First-principles data

Crystal  Symmetry  System  Method  Energy in PBE above the mixture of its competing phases [meV per atom]
InBaCsTe₃  Cmcm  compare: mixture  PBE against the same mixture  15